Computed values

formula, case, functional, remark, C_Q (e²qQ/h) of ²H [MHz], η (EFG)
InGaZnO₄ (amorphous), "H atom (of a hydroxyl; nearest O at 0.979 and 2.01 Å; its O has Zn at 1.91 Å (which has 4 O), Ga at 2.13 Å (5 O), In at 2.31 Å (6 O)) at interstitial H (charge +1; as a hydroxyl; nearest metals Zn at 2.2 Å, In at 2.5 Å, In at 2.6 Å, Ga at 2.6 Å and In at 2.7 Å)", LAK on r²SCAN geometries, "such values missed their lab check, which had only other elements; a learned potential made the glass", 0.251, 0.04